Simulation summary

Within harmonic transition-state theory on r²SCAN+rVV10//rev-vdW-DF2, hydrogen transfer from CH₃NCH* to the Sc/Si-terminated ScSi(010) surface (c < a < b axis convention) to give CH₃NC* and H* (remark: the same calculation in rev-vdW-DF2 missed its lab check on barriers) is found to have a base-10 logarithm of the forward reaction rate constant in s⁻¹ at 200 °C of 5.0, a base-10 logarithm of the forward reaction rate constant in s⁻¹ at 300 °C of 6.4, a base-10 logarithm of the forward reaction rate constant in s⁻¹ at 400 °C of 7.4 and a common logarithm of the rate constant of the back reaction in s⁻¹ per site, at 300 °C and unit coverages of 5.4.

the reaction Ir(C2H4)2(Cp)* → Ir(C2H4)(Cp)* + C2H4* on Al/Ir-terminated IrAl(110) was studied in harmonic transition-state theory on rev-vdW-DF2 (remark: this method missed its lab check on barriers; only an estimate, as no saddle converged), where its base-10 logarithm of the forward reaction rate constant in s⁻¹ at 200 °C equals -6.1, its base-10 logarithm of the forward reaction rate constant in s⁻¹ at 300 °C equals -2.5, its base-10 logarithm of the forward reaction rate constant in s⁻¹ at 400 °C equals 0.0, its common logarithm of the rate constant of the back reaction in s⁻¹ per site, at 300 °C and unit coverages equals -21.8 and its base-10 logarithm of the reactive sticking coefficient at 300 °C equals -14.7.

Within harmonic transition-state theory on optB88-vdW//rev-vdW-DF2, surface decomposition of CH₂N* to CH₂* + N* on the Si termination of NiSi₂(111) (remark: the same calculation in rev-vdW-DF2 missed its lab check on barriers) is found to have a base-10 logarithm of the forward reaction rate constant in s⁻¹ at 200 °C of -3.8, a base-10 logarithm of the forward reaction rate constant in s⁻¹ at 300 °C of -0.9, a base-10 logarithm of the forward reaction rate constant in s⁻¹ at 400 °C of 1.1 and a common logarithm of the rate constant of the back reaction in s⁻¹ per site, at 300 °C and unit coverages of 6.8.

Within harmonic transition-state theory on RPBE//rev-vdW-DF2, CH₃CH* → CH₃* + CH* on Al/Rh-terminated RhAl(110) is found to have a base-10 logarithm of the forward reaction rate constant in s⁻¹ at 200 °C of -1.0, a base-10 logarithm of the forward reaction rate constant in s⁻¹ at 300 °C of 1.5, a base-10 logarithm of the forward reaction rate constant in s⁻¹ at 400 °C of 3.3 and a common logarithm of the rate constant of the back reaction in s⁻¹ per site, at 300 °C and unit coverages of 6.2.

the reaction Mo(PF3)2* → Mo(PF3)* + PF3* on Si-terminated hexagonal MoSi2(10-11) was studied in harmonic transition-state theory on optB88-vdW//rev-vdW-DF2 (remark: the same calculation in rev-vdW-DF2 missed its lab check on barriers; only an estimate, as no saddle converged), where its base-10 logarithm of the forward reaction rate constant in s⁻¹ at 200 °C equals -0.2, its base-10 logarithm of the forward reaction rate constant in s⁻¹ at 300 °C equals 2.2, its base-10 logarithm of the forward reaction rate constant in s⁻¹ at 400 °C equals 3.9 and its common logarithm of the rate constant of the back reaction in s⁻¹ per site, at 300 °C and unit coverages equals 6.5.

Within harmonic transition-state theory on r²SCAN+rVV10//rev-vdW-DF2, cleavage of chlorine from surface-bound SiClOH, with SiOH and Cl both staying adsorbed, on tetragonal WSi₂(112) terminated by silicon (remark: the same calculation in rev-vdW-DF2 missed its lab check on barriers) is found to have a base-10 logarithm of the forward reaction rate constant in s⁻¹ at 200 °C of 8.7, a base-10 logarithm of the forward reaction rate constant in s⁻¹ at 300 °C of 9.4 and a base-10 logarithm of the forward reaction rate constant in s⁻¹ at 400 °C of 9.9.

C–H bond scission in adsorbed ethylcyclopentadienyl to give cyclo[C(CHCH₃)CHCHCHCH]* + H* on Co(0001) was studied in harmonic transition-state theory on optB88-vdW//rev-vdW-DF2 (remark: the same calculation in rev-vdW-DF2 missed its lab check on barriers), where its base-10 logarithm of the forward reaction rate constant in s⁻¹ at 200 °C equals 8.7, its base-10 logarithm of the forward reaction rate constant in s⁻¹ at 300 °C equals 9.4, its base-10 logarithm of the forward reaction rate constant in s⁻¹ at 400 °C equals 9.9 and its common logarithm of the rate constant of the back reaction in s⁻¹ per site, at 300 °C and unit coverages equals 7.5.

*CH₃C(CH₂)OH + *O → *CH₃C(CH)OH + *OH on Ru(0001) was studied in harmonic transition-state theory on rev-vdW-DF2 (remark: this method missed its lab check on barriers), where its log10 of the forward rate constant in s⁻¹ at 200 °C, per site at unit coverages equals 0.1, its log10 of the forward rate constant in s⁻¹ at 300 °C, per site at unit coverages equals 2.4, its log10 of the forward rate constant in s⁻¹ at 400 °C, per site at unit coverages equals 4.0 and its common logarithm of the rate constant of the back reaction in s⁻¹ per site, at 300 °C and unit coverages equals 4.5.

the elementary step H₂O* + * → OH* + H* on Ir(111) was studied in harmonic transition-state theory on optB88-vdW//rev-vdW-DF2 (remark: the same calculation in rev-vdW-DF2 missed its lab check on barriers), where its base-10 logarithm of the forward reaction rate constant in s⁻¹ at 200 °C equals 5.0, its base-10 logarithm of the forward reaction rate constant in s⁻¹ at 300 °C equals 6.2, its base-10 logarithm of the forward reaction rate constant in s⁻¹ at 400 °C equals 7.1, its common logarithm of the rate constant of the back reaction in s⁻¹ per site, at 300 °C and unit coverages equals 8.5 and its base-10 logarithm of the reactive sticking coefficient at 300 °C equals -4.7.

surface decomposition of CH₂CCH* to CHCCH* + H* on the Si termination of CoSi₂(111) was studied in harmonic transition-state theory on optB88-vdW//rev-vdW-DF2 (remark: the same calculation in rev-vdW-DF2 missed its lab check on barriers), where its base-10 logarithm of the forward reaction rate constant in s⁻¹ at 200 °C equals -0.7, its base-10 logarithm of the forward reaction rate constant in s⁻¹ at 300 °C equals 1.8, its base-10 logarithm of the forward reaction rate constant in s⁻¹ at 400 °C equals 3.5 and its common logarithm of the rate constant of the back reaction in s⁻¹ per site, at 300 °C and unit coverages equals 4.2.

Within harmonic transition-state theory on r²SCAN+rVV10//rev-vdW-DF2, the elementary step CH₂CHCH₂* + * → CH₂CHCH* + H* on Mo(110) (remark: the same calculation in rev-vdW-DF2 missed its lab check on barriers) is found to have a base-10 logarithm of the forward reaction rate constant in s⁻¹ at 200 °C of 8.7, a base-10 logarithm of the forward reaction rate constant in s⁻¹ at 300 °C of 9.6, a base-10 logarithm of the forward reaction rate constant in s⁻¹ at 400 °C of 10.3 and a common logarithm of the rate constant of the back reaction in s⁻¹ per site, at 300 °C and unit coverages of 5.2.

the loss of one O atom from adsorbed HCO to the Rh(111) surface, leaving CH* and O*, at a carbon precoverage of 4.0 atoms per nm² (cell cross-section 1.01 nm^2) was studied in harmonic transition-state theory on r²SCAN+rVV10//rev-vdW-DF2 (remark: the same calculation in rev-vdW-DF2 missed its lab check on clean surfaces' barriers; the layer rearranges into a higher form than its reference, and a lower one may exist; the slab's lower magnetic state isn't used), where its base-10 logarithm of the forward reaction rate constant in s⁻¹ at 200 °C equals -3.9, its base-10 logarithm of the forward reaction rate constant in s⁻¹ at 300 °C equals -1.0, its base-10 logarithm of the forward reaction rate constant in s⁻¹ at 400 °C equals 1.1 and its common logarithm of the rate constant of the back reaction in s⁻¹ per site, at 300 °C and unit coverages equals -1.5.

Within harmonic transition-state theory on optB88-vdW//rev-vdW-DF2, the reaction cyclo[C(CH)CCHCHCH]* → cyclo[C(CH)CCCHCH]* + H* on Si-terminated IrSi(011) (axes b < a < c) (remark: the same calculation in rev-vdW-DF2 missed its lab check on barriers) is found to have a base-10 logarithm of the forward reaction rate constant in s⁻¹ at 200 °C of 1.9, a base-10 logarithm of the forward reaction rate constant in s⁻¹ at 300 °C of 3.8, a base-10 logarithm of the forward reaction rate constant in s⁻¹ at 400 °C of 5.2 and a common logarithm of the rate constant of the back reaction in s⁻¹ per site, at 300 °C and unit coverages of 4.5.

Within harmonic transition-state theory on optB88-vdW//rev-vdW-DF2, the reaction CH3N(C)CH2C* + O* → CH3N(C)CHC* + OH* on Ni(111) (remark: the same calculation in rev-vdW-DF2 missed its lab check on barriers) is found to have a log10 of the forward rate constant in s⁻¹ at 200 °C, per site at unit coverages of 2.2, a log10 of the forward rate constant in s⁻¹ at 300 °C, per site at unit coverages of 4.1, a log10 of the forward rate constant in s⁻¹ at 400 °C, per site at unit coverages of 5.4 and a common logarithm of the rate constant of the back reaction in s⁻¹ per site, at 300 °C and unit coverages of 5.1.

Ta(CH₃O)₂N* dissociation into Ta(CH₃O)N* + CH₃O* on the nitrogen-terminated (101̄1) surface of ε-TaN was studied in harmonic transition-state theory on optB88-vdW//rev-vdW-DF2 (remark: the same calculation in rev-vdW-DF2 missed its lab check on barriers; an earlier saddle may be higher), where its base-10 logarithm of the forward reaction rate constant in s⁻¹ at 200 °C equals 3.4, its base-10 logarithm of the forward reaction rate constant in s⁻¹ at 300 °C equals 5.2, its base-10 logarithm of the forward reaction rate constant in s⁻¹ at 400 °C equals 6.4 and its common logarithm of the rate constant of the back reaction in s⁻¹ per site, at 300 °C and unit coverages equals 6.3.

Within harmonic transition-state theory on r²SCAN+rVV10//rev-vdW-DF2, decomposition of adsorbed CHCO to adsorbed CH and adsorbed CO on the Pt(111) surface (remark: the same calculation in rev-vdW-DF2 missed its lab check on barriers) is found to have a base-10 logarithm of the forward reaction rate constant in s⁻¹ at 200 °C of 6.7, a base-10 logarithm of the forward reaction rate constant in s⁻¹ at 300 °C of 7.9, a base-10 logarithm of the forward reaction rate constant in s⁻¹ at 400 °C of 8.8 and a common logarithm of the rate constant of the back reaction in s⁻¹ per site, at 300 °C and unit coverages of -2.8.

the reaction Hf(N(CH3)2)(NH)* → Hf(HN(CH3)2)N* on Hf/N-terminated HfN(100) was studied in harmonic transition-state theory on rev-vdW-DF2 (remark: this method missed its lab check on barriers; the program warned about an electronic state), where its base-10 logarithm of the forward reaction rate constant in s⁻¹ at 200 °C equals -8.3, its base-10 logarithm of the forward reaction rate constant in s⁻¹ at 300 °C equals -4.4, its base-10 logarithm of the forward reaction rate constant in s⁻¹ at 400 °C equals -1.7 and its common logarithm of the rate constant of the back reaction in s⁻¹ at 300 °C equals 8.6.

the reaction Ti(N(CH3)2)2Cl2* → Ti(N(CH3)2)Cl2* + N(CH3)2* on N/Ti-terminated TiN(100) was studied in harmonic transition-state theory on optB88-vdW//rev-vdW-DF2 (remark: the same calculation in rev-vdW-DF2 missed its lab check on barriers), where its base-10 logarithm of the forward reaction rate constant in s⁻¹ at 200 °C equals -3.2, its base-10 logarithm of the forward reaction rate constant in s⁻¹ at 300 °C equals -0.2, its base-10 logarithm of the forward reaction rate constant in s⁻¹ at 400 °C equals 1.9, its common logarithm of the rate constant of the back reaction in s⁻¹ per site, at 300 °C and unit coverages equals 6.5 and its base-10 logarithm of the reactive sticking coefficient at 300 °C equals 0.0.

the surface reaction Al(acac)(CH₃)(ads) → Al(CH₃)(ads) + acac(ads) on CoAl(110) with Al/Co termination (acac: acetylacetonate) was studied in harmonic transition-state theory on optB88-vdW//rev-vdW-DF2 (remark: the same calculation in rev-vdW-DF2 missed its lab check on barriers; the program warned about an electronic state; the saddle has no imaginary mode on a rigid slab; DFT didn't follow the whole path), where its base-10 logarithm of the forward reaction rate constant in s⁻¹ at 200 °C equals 4.1, its base-10 logarithm of the forward reaction rate constant in s⁻¹ at 300 °C equals 5.8 and its base-10 logarithm of the forward reaction rate constant in s⁻¹ at 400 °C equals 7.0.

Within harmonic transition-state theory on r²SCAN+rVV10//rev-vdW-DF2, the conversion of adsorbed Mo(NH₂)Cl to adsorbed Mo(HCl)(NH) on Mo/N-terminated β-Mo₂N(001) (remark: the same calculation in rev-vdW-DF2 missed its lab check on barriers; the program warned about an electronic state) is found to have a base-10 logarithm of the forward reaction rate constant in s⁻¹ at 200 °C of -14.0, a base-10 logarithm of the forward reaction rate constant in s⁻¹ at 300 °C of -9.1 and a base-10 logarithm of the forward reaction rate constant in s⁻¹ at 400 °C of -5.6.

the reaction SiH2N(CH3)2* → SiHN(CH3)2* + H* on Si-terminated ZrSi2(021) (axes c < a < b) was studied in harmonic transition-state theory on optB88-vdW//rev-vdW-DF2 (remark: the same calculation in rev-vdW-DF2 missed its lab check on barriers), where its base-10 logarithm of the forward reaction rate constant in s⁻¹ at 200 °C equals 7.7, its base-10 logarithm of the forward reaction rate constant in s⁻¹ at 300 °C equals 8.6, its base-10 logarithm of the forward reaction rate constant in s⁻¹ at 400 °C equals 9.3 and its common logarithm of the rate constant of the back reaction in s⁻¹ per site, at 300 °C and unit coverages equals 6.8.

Within harmonic transition-state theory on rev-vdW-DF2, the reaction Ti(CH3)Cl* → TiCl* + CH3* on Al-terminated γ-TiAl(110) (remark: this method missed its lab check on barriers) is found to have a base-10 logarithm of the forward reaction rate constant in s⁻¹ at 200 °C of 2.2, a base-10 logarithm of the forward reaction rate constant in s⁻¹ at 300 °C of 4.3, a base-10 logarithm of the forward reaction rate constant in s⁻¹ at 400 °C of 5.7 and a common logarithm of the rate constant of the back reaction in s⁻¹ per site, at 300 °C and unit coverages of 9.3.

Within harmonic transition-state theory on RPBE//rev-vdW-DF2, surface decomposition of CHNH* to HCN* + H* on the Si termination of TaSi₂(101̄2) (remark: the surface itself rearranges) is found to have a base-10 logarithm of the forward reaction rate constant in s⁻¹ at 200 °C of 3.1, a base-10 logarithm of the forward reaction rate constant in s⁻¹ at 300 °C of 4.9, a base-10 logarithm of the forward reaction rate constant in s⁻¹ at 400 °C of 6.2 and a common logarithm of the rate constant of the back reaction in s⁻¹ per site, at 300 °C and unit coverages of 4.0.

Within harmonic transition-state theory on optB88-vdW//rev-vdW-DF2, surface decomposition of MoOCl₂* to MoCl₂* + O* on the Si termination of Mo₅Si₃(110) (remark: the same calculation in rev-vdW-DF2 missed its lab check on barriers) is found to have a base-10 logarithm of the forward reaction rate constant in s⁻¹ at 200 °C of 4.8, a base-10 logarithm of the forward reaction rate constant in s⁻¹ at 300 °C of 6.3, a base-10 logarithm of the forward reaction rate constant in s⁻¹ at 400 °C of 7.3 and a common logarithm of the rate constant of the back reaction in s⁻¹ per site, at 300 °C and unit coverages of 0.3.

Within harmonic transition-state theory on optB88-vdW//rev-vdW-DF2, the reaction AlHF* → AlF* + H* on Al-terminated Al3Ta(110) (remark: the same calculation in rev-vdW-DF2 missed its lab check on barriers; the saddle has no imaginary mode on a rigid slab) is found to have a base-10 logarithm of the forward reaction rate constant in s⁻¹ at 200 °C of 6.1, a base-10 logarithm of the forward reaction rate constant in s⁻¹ at 300 °C of 7.6, a base-10 logarithm of the forward reaction rate constant in s⁻¹ at 400 °C of 8.6 and a common logarithm of the rate constant of the back reaction in s⁻¹ per site, at 300 °C and unit coverages of 13.1.

Within harmonic transition-state theory on rev-vdW-DF2, surface decomposition of AlF₃* to AlF₂* + F* on the Al termination of RuAl(100) (remark: this method missed its lab check on barriers) is found to have a base-10 logarithm of the forward reaction rate constant in s⁻¹ at 200 °C of 2.0, a base-10 logarithm of the forward reaction rate constant in s⁻¹ at 300 °C of 4.0, a base-10 logarithm of the forward reaction rate constant in s⁻¹ at 400 °C of 5.3, a common logarithm of the rate constant of the back reaction in s⁻¹ per site, at 300 °C and unit coverages of 8.5 and a base-10 logarithm of the reactive sticking coefficient at 300 °C of 0.0.

the reaction MoCl* + H* → Mo* + HCl* on Si-terminated Mo3Si(110) was studied in harmonic transition-state theory on optB88-vdW//rev-vdW-DF2 (remark: the same calculation in rev-vdW-DF2 missed its lab check on barriers), where its log10 of the forward rate constant in s⁻¹ at 200 °C, per site at unit coverages equals -5.2, its log10 of the forward rate constant in s⁻¹ at 300 °C, per site at unit coverages equals -1.9, its log10 of the forward rate constant in s⁻¹ at 400 °C, per site at unit coverages equals 0.5 and its common logarithm of the rate constant of the back reaction in s⁻¹ per site, at 300 °C and unit coverages equals 12.7.

loss of one H atom from adsorbed AlH(CH₃)Cl to the surface, forming Al(CH₃)Cl* and H*, on Al-terminated CuAl₂(001) (θ phase) was studied in harmonic transition-state theory on optB88-vdW//rev-vdW-DF2 (remark: the same calculation in rev-vdW-DF2 missed its lab check on barriers), where its base-10 logarithm of the forward reaction rate constant in s⁻¹ at 200 °C equals 8.1, its base-10 logarithm of the forward reaction rate constant in s⁻¹ at 300 °C equals 9.0, its base-10 logarithm of the forward reaction rate constant in s⁻¹ at 400 °C equals 9.6, its common logarithm of the rate constant of the back reaction in s⁻¹ per site, at 300 °C and unit coverages equals 9.9 and its base-10 logarithm of the reactive sticking coefficient at 300 °C equals 0.0.

*CH₃C(N)NC(CH₂)CHO + *O → *CH₃C(N)NC(CH₂)CO + *OH on Cu(111) was studied in harmonic transition-state theory on r²SCAN+rVV10//rev-vdW-DF2 (remark: the same calculation in rev-vdW-DF2 missed its lab check on barriers), where its log10 of the forward rate constant in s⁻¹ at 200 °C, per site at unit coverages equals 3.4, its log10 of the forward rate constant in s⁻¹ at 300 °C, per site at unit coverages equals 5.1, its log10 of the forward rate constant in s⁻¹ at 400 °C, per site at unit coverages equals 6.3 and its common logarithm of the rate constant of the back reaction in s⁻¹ per site, at 300 °C and unit coverages equals 3.8.

Within harmonic transition-state theory on optB88-vdW//rev-vdW-DF2, the reaction TiCl4* + Si* → TiCl3* + SiCl* on Si-terminated C49-TiSi2(021) (axes a < c < b) (remark: the same calculation in rev-vdW-DF2 missed its lab check on barriers; the barrier may be too low, as DFT didn't follow the whole path; DFT didn't follow the whole path) is found to have a log10 of the forward rate constant in s⁻¹ at 200 °C, per site at unit coverages of 7.4, a log10 of the forward rate constant in s⁻¹ at 300 °C, per site at unit coverages of 8.1 and a log10 of the forward rate constant in s⁻¹ at 400 °C, per site at unit coverages of 8.6.